{"compound": "RbFe2(PO4)2", "space_group": "I-4", "method": "r²SCAN", "largest atomic moment [μB]": 3.54, "magnetisation [T]": 0.00, "size of the spin polarisation at Fermi level [%]": 0.0, "lead of parallel spins over the best other order [meV per magnetic atom]": -10}
{"compound": "Mg3BeSe4", "space_group": "I-42m", "system": "compare: mixture", "method": "PBEsol against the same mixture", "energy in PBEsol above the mixture of its competing phases [meV per atom]": 34}
{"compound": "LuZr2Ga3", "space_group": "Cmcm", "method": "r²SCAN", "formation energy [eV per atom]": -0.69}
{"compound": "Ni5Zr3Te6", "space_group": "P1", "method": "r2SCAN+rVV10", "density [g/cm³]": 7.07, "energy above competing phases [meV/atom]": 7, "cohesive energy [eV/atom]": 4.80}